Computed values

An O atom (of a hydroxyl; neighbours Zn at 2.01 Å (which has 5 O), Ga at 2.16 Å (5 O), In at 2.31 Å (5 O); H at 0.967 Å; 0.97 Å from the defect) at interstitial H (charge -1; as a hydroxyl; nearest metals Zn at 2.4 Å, In at 2.5 Å, In at 2.5 Å, Ga at 2.7 Å and Ga at 2.7 Å) in amorphous indium gallium zinc oxide with an atomic ratio of In:Ga:Zn = 2:3:1 was studied in LAK ΔSCF on r2SCAN geometries (remark: a learned potential made the glass; metals trap two of the electrons, and in HSE06 such forms are almost never as stable as charge +1; without the cell's charged background, about 0.2 eV higher per unit of positive charge), where its ΔBE(O 1s) relative to the O mean in the defect-free film equals 1.12 eV.

Ge migration by the vacancy mechanism in Nb2N [P-31m] (on Nb's site, paired with a vacancy of Nb) was studied in r2SCAN, where its germanium Bader net charge in the minimum-energy state equals -0.22 e, its magnetic moment of the germanium atom in the minimum-energy configuration equals 0 Bohr magnetons, its relaxation volume in the lowest-energy state equals -1.8 Å3, its closest Ge-N contact in the lowest-energy structure equals 2.06 angstrom and its closest Ge-Nb contact in the lowest-energy structure equals 2.55 angstrom.

The germanium-zinc pair (Ge_{Al}–Zn_{Al}) in α-Al2O3 (charge +1, spin 1/2, about C1 symmetry, nucleus: O with 3 Al at 1.86 to 1.96 Å and 1 Zn at 2.08 Å, with the most spin) was studied in r2SCAN on HSE06 geometries (remark: in a test radical the isotropic part was over 25% off the all-electron value), where its isotropic hyperfine interaction with the oxygen-17 nucleus equals -31.5 MHz and its ¹⁷O anisotropic hfi parameter (A∥ − a)/2 equals -30.3 MHz.

the reaction Rh(EtCp)(cod)* → Rh(cyclo[C(CHCH3)CHCHCHCH])(cod)* + H* on Rh(111) precovered with 10.2 H per nm² (1.57 nm² cell, cod: 1,5-cyclooctadiene) was studied in RPBE//rev-vdW-DF2 (remark: any barrier to entering the layer is left out), where its E_TS − E(gas-phase reactant) equals 1.37 eV.